| Compound | Space group | Theory | Average self-force constant of Cs [N/m] | Average self-force constant of Pd [N/m] | Average self-force constant of F [N/m] |
|---|---|---|---|---|---|
| CsPdF3 | Pm-3m | r2SCAN meta-GGA | 53 | 211 | 71 |